LiTi2Cl6 (P-31m) by rev-vdW-DF2 (remark: the magnetic order is undecided) -> net magnetic moment μ 0.3 μB/atom
YbZr2O5 (Cmcm, No. 63) by r2SCAN meta-GGA -> net magnetic moment μ 0.0 μB/atom